{"formula": "Cu2SbTe2", "sg": "P63/mmc, hexagonal", "xc": "r2SCAN+rVV10", "mean net atomic charge of Cu from Bader analysis [e]": 0.06, "mean net atomic charge of Sb from Bader analysis [e]": 0.35, "mean net atomic charge of Te from Bader analysis [e]": -0.24}
{"formula": "Na3InPa2Te6", "sg": "C2/m, monoclinic", "xc": "r2SCAN+rVV10", "mean net atomic charge of Na from Bader analysis [e]": 0.85, "mean net atomic charge of In from Bader analysis [e]": 0.52, "mean net atomic charge of Pa from Bader analysis [e]": 1.88, "mean net atomic charge of Te from Bader analysis [e]": -1.14}
{"formula": "EuNiAl9", "sg": "P63/mmc, hexagonal", "xc": "DFT-r2SCAN", "mean net atomic charge of Eu from Bader analysis [e]": 1.23, "mean net atomic charge of Ni from Bader analysis [e]": -4.29, "mean net atomic charge of Al from Bader analysis [e]": 0.34}
{"formula": "YRhIr2B", "sg": "P4/mmm", "xc": "DFT-r2SCAN", "mean net atomic charge of Y from Bader analysis [e]": 1.80, "mean net atomic charge of Rh from Bader analysis [e]": -0.37, "mean net atomic charge of Ir from Bader analysis [e]": -0.71, "mean net atomic charge of B from Bader analysis [e]": 0.00}
{"formula": "Sc2SeO6", "sg": "P321", "xc": "DFT-r2SCAN", "mean net atomic charge of Sc from Bader analysis [e]": 2.16, "mean net atomic charge of Se from Bader analysis [e]": 2.99, "mean net atomic charge of O from Bader analysis [e]": -1.22}
{"formula": "ScZrCu", "sg": "C2/m, monoclinic", "xc": "DFT-r2SCAN", "mean net atomic charge of Sc from Bader analysis [e]": 1.22, "mean net atomic charge of Zr from Bader analysis [e]": 0.20, "mean net atomic charge of Cu from Bader analysis [e]": -1.42}
{"formula": "CaNi2P2", "sg": "P4/nmm, tetragonal", "xc": "DFT-r2SCAN", "mean net atomic charge of Ca from Bader analysis [e]": 1.39, "mean net atomic charge of Ni from Bader analysis [e]": -0.03, "mean net atomic charge of P from Bader analysis [e]": -0.67}
{"formula": "LaBiO2S", "sg": "P21/m, monoclinic", "xc": "DFT-r2SCAN", "mean net atomic charge of La from Bader analysis [e]": 2.07, "mean net atomic charge of Bi from Bader analysis [e]": 1.83, "mean net atomic charge of O from Bader analysis [e]": -1.30, "mean net atomic charge of S from Bader analysis [e]": -1.31}